Calculated properties

At the r²SCAN ΔSCF on r²SCAN+rVV10 geometries level, a Mo atom (in ClMoO2; bonded to 2 O and Cl, and to Si of the surface) of reacted MoO2Cl2 (split into ClMoO2 (on Si) and Cl (on Si)) on bare (100)-oriented silicon surface with asymmetric dimers in a primitive (2×2) pattern (surface coverage 0.85 nm⁻²) (remark: not checked against measurements; other products may be lower; about the mean of a spin-split line; less sure for a transition metal in a compound) shows a Mo 3d5/2 core-level shift excluding final-state screening (vs. Mo coordinated to 2 O and 2 Cl in MoO2Cl2 gas) of -2.14 eV.